Calculated properties

Crystal & Symmetry & System & Functional & Remark & Result \\
\hline
ThOI$_2$ & R3m & neutral O-site vacancy, 28-atom cell & r2SCAN+D3(BJ) & - & mean outward shift of the defect site's first shell of neighbours 0.148 Å; largest shift of a host atom 0.148 Å \\
Ga$_5$In$_3$P$_2$As$_6$ & Cm & Bi substitutional on As (site 2 of 6), 1 in 18 & r²SCAN & - & substitution energy 1.1 eV \\
UReB4 & Cmmm & (010) surface, 13.9 Å film & LDA+SOC & - & work function 3.5 eV \\
Bi$_3$Ca$_2$ & C2/m & (110) face, 12.0 Å film & HSE & doubtful: it includes the strain energy of another functional's geometry & surface energy 0.4 J/m2 \\